First-principles data

## orthorhombic Mo12Ir2PtAl [Pmm2, orthorhombic], neutral Ir on the Mo site (Ir_Mo) (next to 3 Ir, 10 Mo and 1 Pt), 32-site supercell, all Δμ = 0 relative to the elemental phases
PET-MAD-S 1.6 (machine-learned potential) results
E_f: 0.08 eV